Calculated properties

orthorhombic Er3Rh3Ga8 intermetallic (space group Immm, no. 71) | r2SCAN meta-GGA | ρ 9.27 g/cm³ | E_hull (compound itself excluded from the hull) 39 meV/atom | Fermi-level density of states 0.51 per eV per atom
tetragonal holmium cobalt germanide HoCo2Ge2(0 0 1) surface (space group I4/mmm, no. 139) | r2SCAN meta-GGA (remark: on the Ho side of (001), next to Ge and Ho) | activation barrier Ea for H2(ads) dissociation calculated with the r2SCAN functional 0.48 eV | r²SCAN barrier height Eb for dissociative chemisorption of gaseous H2 0.32 eV | transition-state (TS) energy for H2 splitting at the r2SCAN level 0.32 eV
tetragonal platinum monoxide (space group P4_2/mmc, no. 131) | DFT (PBEsol) | bulk modulus 213 GPa
8H-silicon carbide, Sb-for-Si substitution (SbSi) | the study of a defect (r2SCAN, against HSE06's band edges) | defect formation energy at mid-gap under the most favorable growth conditions 2.77 eV
orthorhombic platinum cadmium silicide PtCdSi (space group Pnma, no. 62) | r2SCAN meta-GGA | V/N 16.8 Å³/atom
orthorhombic ScAsS (space group Pnma, no. 62) | r2SCAN meta-GGA | ρ 4.26 g/cm³ | E_hull (compound itself excluded from the hull) 111 meV/atom | cohesive energy Ec 4.75 eV/atom
tetragonal lithium yttrium telluride LiY3Te4 (space group I4/mmm, no. 139) | r2SCAN+rVV10 | V/N 28.5 Å³/atom
monoclinic rubidium silver antimonide RbAg3Sb2 (space group C2/m, no. 12) | r2SCAN meta-GGA | E_form -0.18 eV/atom